{"formula": "Ca4ScMg5", "sg": "P4/mmm, tetragonal", "xc": "r2SCAN", "shear modulus μ [GPa]": 17.9, "Young's modulus E [GPa]": 44.7, "Poisson's ratio": 0.25, "density [g cm⁻³]": 1.84, "B [GPa]": 29.9, "universal anisotropic index": 3.2}
{"formula": "RaNi2S4", "sg": "P2_1/m, monoclinic", "xc": "HSE06", "theoretical band-gap energy [eV]": 2.01}
{"formula": "C13H11N3OS", "sg": "P-1", "xc": "r²SCAN+rVV10", "atomic volume [A^3/atom]": 10.3}
{"formula": "LiC5H3O4N2·H2O", "sg": "P1", "xc": "r²SCAN+rVV10", "1s orbital population per H atom (occupied states)": 0.5, "H 1s-band center vs. VBM (occupied states) [eV]": -6.70}
{"formula": "Ca2YTe3", "sg": "Immm, orthorhombic", "xc": "r²SCAN+rVV10", "spectral extent of optical hyperbolicity [eV]": 0.00, "interband ε2 averaged over 800–2500 nm": 1.3}
{"formula": "ErMn12", "sg": "I-4m2, tetragonal", "xc": "r2SCAN", "D(EF) [per eV per atom]": 0.34}
{"formula": "ZrMn4P2", "sg": "P4_2/mnm, tetragonal", "xc": "r2SCAN", "absolute value of the nuclear quadrupole coupling constant of manganese [MHz]": 25.8, "frequency of the uppermost Mn NQR line [MHz]": 7.64, "main component Vzz of the EFG tensor at P [×10²¹ V/m²]": 1.77, "electric field gradient asymmetry η at the phosphorus nucleus": 0.28}
{"formula": "LaHfNbIr2", "sg": "I-4m2, tetragonal", "xc": "r2SCAN", "bulk modulus B0 [GPa]": 148}